* Si adatom on Al(110): transition-state theory on r2SCAN+rVV10 (remark: this method missed its lab check on barriers; the prefactor is assumed, and may be tenfold off) rate per path of exchange with a surface atom (25 °C) 0.00033 s⁻¹, rate per path of exchange with a surface atom (100 °C) 0.56 s⁻¹, rate per path of exchange with a surface atom (250 °C) 2800 s⁻¹, rate per path of exchange with a surface atom (400 °C) 310000 s⁻¹